First-principles data

At the r2SCAN ΔSCF on r2SCAN+rVV10 geometries level, a surface Cu atom (bonded to 9 Cu, and to O of the adsorbate; 0.1 Å above the adsorbate-free surface's top heavy atom; one of 4 alike) beside intact adsorbed O2 on Cu(111) (clean surface) (coverage 1.14 per nm²) shows a binding energy of the Cu 2p3/2 photoemission line (zero at the Fermi level, calibrated using one measured line) of 932.34 eV, a copper 2p3/2 core-electron binding energy shift (ΔCEBE) from the same level in the substrate of -0.46 eV, a ΔBE_initial(Cu 2p3/2) vs. substrate peak of -0.46 eV and a Cu 2p3/2 core-level shift from the substrate line (final-state part only) of 0.00 eV.